Computed values

We ran r²SCAN on LaMgBeH7 (Cm) and found that its magnetic moment is 0.00 μB/atom.
We ran r²SCAN on Mn4Ni5As4 (#215) and found that its maximum local magnetic moment is 3.72 μB, its magnetic polarization J is 1.04 T, its unsigned degree of spin polarisation at E_F is 40 % and its E(lowest non-FM order) − E(FM) is 126 meV per magnetic atom.
When cesium calcium bromide (#63) is calculated with r²SCAN+rVV10, the cell volume per atom is 34.9 Å³ per atom.
We ran GGA-PBE on KB2H7 (#31) and found that its formation enthalpy is -0.25 eV atom⁻¹.
We ran GGA-PBE on CsTl4F5 (#85) and found that its cell volume per atom is 25.8 Å³ per atom.
When KNbS3 (#63) is calculated with r²SCAN+rVV10, the cell volume per atom is 26.1 Å³ per atom.
We ran GGA-PBE on RbSb (#19) and found that its magnetic moment is 0.00 μB/atom.
When CaRu6B4 (#187) is calculated with GGA-PBE, the formation enthalpy is -0.09 eV atom⁻¹.
When thallium tin triiodide (#161) is calculated with r²SCAN, the magnetic moment is 0.00 μB/atom.
When iron oxyhydroxide (#29) is calculated with r²SCAN, the formation enthalpy is -1.44 eV atom⁻¹. Experiment gives FeO(OH) (orthorhombic) a formation enthalpy of -558.1 kJ/mol (298 K).
When GaOsO4 (P-421m) is calculated with r²SCAN, the maximum local magnetic moment is 1.18 μB, the magnetic polarization J is 0.00 T and the E(lowest non-FM order) − E(FM) is -159.4 meV per magnetic atom.
We ran DD-r²SCANH on Si3ON3H (#6) and found that its DD-r2SCANH minimum direct gap minus fundamental gap is 0.04 eV.